Calculated properties

* Sr2CdS3 in P-3m1: r2SCAN+rVV10 net moment 0.00 μB per atom
* Li$_{2}$MgGa$_{4}$Te$_{8}$ in P1: HSE calculated least direct gap 2.37 eV, calculated band gap with spin-orbit coupling 2.07 eV
* Ba$_{3}$Ta$_{6}$Si$_{4}$O$_{26}$ in P$\bar{6}$2m: HSE calculated least direct gap 4.65 eV
* Sn3Se4S in C2/m, no spin: r2SCAN+rVV10 density 4.51 g/cm³, cohesive energy 3.40 eV/atom, states at Fermi level 0.301 per eV per atom
* perovskite YTiO$_{3}$: r²SCAN shear modulus 84 GPa, Young's modulus 219 GPa
* Al2Ge5O13 in C2/c: r2SCAN+rVV10 energy of formation -2.24 eV per atom
* KCu$_{3}$S$_{2}$ in C2/m: r²SCAN shear modulus 22 GPa, Young's modulus 56 GPa
* TiPt$_{5}$Ga in P4/mmm: r²SCAN volume 15.7 Å³ per atom
* Sb$_{3}$SeS$_{3}$(10$\bar{1}$) in P$\bar{1}$: r2SCAN+D4 (remark: perhaps lowered by a distortion) surface energy 0.20 J/m²
* K3Li4Ba4Zn4GaF24 in R3m: HSE calculated band gap 6.54 eV
* Ca3MgO4 in I-43m: r²SCAN net moment 0.00 μB per atom
* Ag$_{2}$HgSiSe$_{4}$ in Pc: r2SCAN+rVV10 density 6.24 g/cm³, energy above competing phases 14 meV/atom, cohesive energy 3.14 eV/atom